formula; system; method; remark; Zn 1s binding energy shift without final-state effects, relative to the Zn average in the defect-free film [eV]; initial-state ΔBE(Zn 1s) vs. the same atom without the defect [eV]
amorphous InGaZnO4 (cooled at 270 K/ps); "Zn atom (bonded to 5 O; 2.94 Å from the defect) at interstitial H (charge -1; as H on metal; nearest metals Ga at 1.6 Å, Zn at 3.0 Å, In at 3.0 Å, Zn at 3.1 Å and Ga at 3.2 Å)"; r²SCAN; "not checked against measurements; a learned potential made the glass; usually not the lowest form at this charge; includes a lasting rearrangement of the glass; without the cell's charged background, about 0.2 eV higher per unit of positive charge; with the core hole its sign may differ"; 0.28; 0.11